Formula, Symmetry, System, Functional, Remark, Result, observed
Sc₂FeNi₄AlB₂, P4/mbm, -, DFT (r2SCAN), -, volume per atom 11 Å³ per atom, -
V₃CS₂, R3̄m, -, DFT (r2SCAN), -, largest atom-resolved magnetic moment 1.93 μB; magnetisation μ0M 0.00 T; abs(P(EF)) 0.00 %; magnetic energy difference ΔE = E_other − EFM (lowest-energy other order) -301 meV per magnetic atom, -
RuSiO₆, P2₁/c, -, r²SCAN+rVV10, -, volume per atom 15 Å³ per atom, -
K₄Si₂(OH)F₁₁, P2₁2₁2₁, -, DFT (r2SCAN), -, bulk modulus 23 GPa, -
VSb₃S₆, P2₁/m, -, r²SCAN+rVV10, -, volume per atom 24 Å³ per atom, -
Hf₄VC₃P₂, P3̄m1, (101̄4) face, DFT (r2SCAN), -, surface formation energy 1.7 J m-2, -
K₂Na₂Tc₂O₃(PO₄)₂, R32, -, hybrid DFT (HSE06), -, calculated VBM–CBM gap 3.0 eV, -
AgV2O5, C2/m, -, r²SCAN+U, the magnetic order is undecided, net magnetic moment μ 0.1 μ_B/atom, -
cotunnite-type ZrO2, Pnma, (101) surface, DFT (r2SCAN), -, surface formation energy 1.4 J m-2, "ZrO2 (monoclinic, P21/c): mean surface energy 2.9 J/m² (surface enthalpy, hydrated surface, averaged over facets, calorimetry on nanoparticles)"
Ag₂InGe, P2₁/m, -, DFT (r2SCAN), -, volume per atom 20 Å³ per atom, -
MnRuO₃(SO₄), P1̄, -, HSE06+D3, -, formation energy -1.3 eV/atom, -
HfW₄C₅, P6₃/mmc, (101̄0) face, DFT (r2SCAN), -, surface formation energy 3.2 J m-2, -
BaY₃InSi₂, I4mm, -, DFT (r2SCAN), -, formation energy -0.6 eV/atom, -
Ni₃CoO₄, Cmmm, (021) face, DFT (r2SCAN), -, ionization potential (IP) 4.0 eV, -
PdTiS₂, P1̄, -, r²SCAN+rVV10, -, crystal density 5.39 g/cm^3; formation energy with respect to competing phases 34 meV per atom; cohesive energy Ec 5.02 eV/atom; electronic density of states at the Fermi level N(EF) 0.37 per eV per atom, -
AgGaSnO₂, I2₁2₁2₁, -, r²SCAN+rVV10, -, formation energy -0.9 eV/atom, -